First-principles data

orthorhombic In8PAs3Sb4 (Pmm2) / HISS / calculated largest Eg near the Fermi energy: 0.411 eV / calculated gap between the highest occupied and lowest unoccupied levels: 0.411 eV
Nb2CSb (R-3m), Sn substituting for Sb, 1 in 13 / r2SCAN+D3(BJ) / DOS near EF (about ±0.4 eV): 0.616 states/eV per atom
orthorhombic vanadium molybdenum germanide (V2MoGe6) (C222) / MACE-MPA-0 (machine-learned potential) (remark: without LO-TO splitting) / top zone-centre optical mode: 260 cm⁻¹
tetragonal CaPtGeSi2 (I4mm), Zn_{Ge} center, substitution level 1/9 / PET-OMAD-S (machine-learned potential) / substitution energy E_sub: 0.4 eV
trigonal scandium indium gallium nitride (ScInGaN3) (P-3m1), Si_{N} center (next to 3 Ga and 3 In), substitution level 1/24 / DD-r2SCANH (remark: doubtful) / total magnetic moment per cell: 1 μB
hexagonal YTlSSe (P63mc), (11-20) surface plane, thickness t = 4.0 Å / PBEsol / surface formation energy: 0.5 J/m²
hexagonal Nb2FeGa3 intermetallic (P63/mmc), (10-10) surface plane, thickness t = 13.1 Å / HISS (remark: doubtful: it includes the strain energy of another functional's geometry) / surface formation energy: 1.7 J/m²
monoclinic NbW4S5Se5 (Cm) / r2SCAN+D3(BJ) / average interlayer spacing: 6.290 Å
tetragonal AgIn4 intermetallic (I4/m), (100) surface plane, thickness t = 10.3 Å / LDA / work function: 4.3 eV
tetragonal Np2Pt2In intermetallic (P4/mbm), (100) surface plane, thickness t = 3.8 Å / vdW-DF2 (remark: not the ground state) / magnetic moment: 1.7 Bohr magnetons per atom
RbKPb2I6 (R3), S substituting for I (site 1 of 2), 1 in 18 / r²SCAN / lattice parameter along the a axis: 8.634 Å / lattice constant c: 21.74 Å / mean distance between the dopant and its 4 nearest neighbours: 3.012 Å / volumetric strain based on volume per atom: -2.775 %
YCuPb (P63mc) / HSE03 / DOS near EF (about ±0.2 eV): 0.127 states/eV per atom
monoclinic In3AlP2SbAs (Cm) / mBJ / hole effective mass (harmonic mean over directions): 0.226 m0
monoclinic Rb2ZnAsH (P21/m), (100) surface plane, thickness t = 13.4 Å / r2SCAN+SOC / VBM depth below vacuum: 2.3 eV
tetragonal scandium cobalt iron germanide (ScCoFeGe2) (I-4m2) / SevenNet-l3i5 (machine-learned potential) / isotropic shear modulus μ (Hill approximation): 33.63 GPa / E_VRH: 92.71 GPa / second-order elastic constant C11: 149.6 GPa / second-order elastic constant C12: 113.7 GPa / second-order elastic constant C13: 111.0 GPa / second-order elastic constant C33: 177.7 GPa
B2 NiMn (Pm-3m), Rh_{Ni} center, substitution level 1/16 / MACE-MPA-0 (machine-learned potential) / substitution energy E_sub: -0.2 eV